Compound & Symmetry & Functional & Result & experiment \\
\hline
RbAlF4 & No. 127 & r²SCAN0 & theoretical least direct gap 11.12 eV; density 3.88 g/cm³; energy above competing phases -18 meV/atom & - \\
TiSi3O8 & No. 154 & HSE06 & theoretical least direct gap 6.34 eV; density 2.44 g/cm³; energy above competing phases 32 meV/atom & - \\
HgO & No. 87 & HSE06 & theoretical least direct gap 2.93 eV & - \\
Sc2GeF8 & C2/m & HSE06 & theoretical least direct gap 5.81 eV & - \\
Cs3EuBr3Cl2 & No. 7 & PBE & theoretical least direct gap 0.38 eV & - \\
Tl2SiTe3 & No. 2 & HSE06 & theoretical least direct gap 1.38 eV & - \\
Mn3(BO3)2 & No. 9 & HSE06 & theoretical least direct gap 4.08 eV; density 3.80 g/cm³ & Mn3(BO3)2 (jimboite, Pnnm): density 3.98 g/cm³ (measured specific gravity) \\
AgScZr2O6 & No. 10 & r²SCAN & theoretical least direct gap 3.03 eV & - \\